- CsCl-type VRu, substitutional lead on the ruthenium site (Pb(Ru)), substituted fraction x = 1/16: hybrid DFT (HSE06) (remark: doubtful: the cell isn't fully relaxed) mean density of states in a window of roughly ±0.4 eV centred on EF 0.872 states/eV per atom
- hexagonal ordered Ta0.5Nb0.5Co2 (P-6m2), neutral tantalum-site vacancy (V(Ta)), 36-atom cell, μi = μi(pure element): MACE-MPA-0 (machine-learned potential) energy of formation 2.66 eV
- monoclinic B1 Ni1 (C2/c), neutral boron-on-nickel antisite (B(Ni)), supercell of 32 atoms: DFT (PBEsol) mean density of states in a window of roughly ±0.4 eV centred on EF 0.358 states/eV per atom
- famatinite Cu3SbS4 (I-42m), substitutional chromium on the antimony site (Cr(Sb)), substituted fraction x = 1/4: DFT (PBEsol) mean density of states in a window of roughly ±0.4 eV centred on EF 0.365 states/eV per atom, spin polarisation of the electronic states near the Fermi level 15.15 %, total magnetization of the cell 1.029 μ_B, maximum spin magnetic moment on a single atom 1.401 μ_B
- CoPt8 (I4/mmm), (100) surface, 8.2 Å film: hybrid DFT (HSE06) (remark: doubtful) work function 5.04 eV
- monoclinic Cd3 Mg1 S1 Se1 Te4 Zn2 (Cm): MACE-MPA-0 (machine-learned potential) formation energy -0.60 eV per atom
- monoclinic K1 O3 Ta1 (C2/m), neutral interstitial lithium atom (Li(i)), 30-atom cell, μi = μi(pure element): DFT (PBEsol) energy of formation 0.42 eV
- Mn1 Pd1 Te4, (010) slab, ~8 Å thick ({11-20} of the parent hexagonal lattice), outermost Mn replaced by Cd: hybrid DFT (HSE06) (remark: doubtful) work function 4.55 eV
- triclinic Br6 Li2 Mn1 Tl1 (P-1), (100)-oriented surface, 10.4 Å thick: hybrid DFT (HSE06) net spin moment 0.40 Bohr magnetons per atom
- monoclinic Hf3 Nb1 V8 (Cm), neutral hafnium-site vacancy (v(Hf)) (next to 3 Hf, 1 Nb and 12 V), supercell of 36 atoms: DFT (r2SCAN) mean density of states in a window of roughly ±0.4 eV centred on EF 1.411 states/eV per atom
- orthorhombic Nb2 O8 Ti1 V1 (Cmmm), (010)-oriented surface, 10.0 Å thick: DFT (r2SCAN) average nearest-neighbor distance 1.930 Å, slab thickness d between the centres of the outermost atoms 9.264 Å, min. internuclear distance 1.775 Å
- trigonal Se4 Ta2 Te2 W1 (P3m1), neutral tellurium-site vacancy (V(Te)) (site 2 of 2), supercell of 36 atoms: BEEF-vdW (remark: doubtful: the cells may differ in a second way, such as a distortion that only some of them made, so their differences needn't come from the stated change) mean density of states in a window of roughly ±0.4 eV centred on EF 0.509 states/eV per atom
- MoOBr4 (I4), Cl substituting for O, 1 in 5: MS1 total magnetization of the cell 1 μ_B, maximum spin magnetic moment on a single atom 0.484 μ_B
- monoclinic As2 Ca3 P1 S3 Y3 (Cm): hybrid DFT (HSE06) formation energy -1.99 eV per atom
- YInAlN3 (P21), neutral Al vacancy, 36-atom cell: DFT (r2SCAN) (remark: doubtful) calculated largest energy gap near the Fermi level 0.940 eV
- Fe2PdNi2 (P4/mbm), (100) surface, 10.1 Å film: TASK calculated electronic band gap 0.00 eV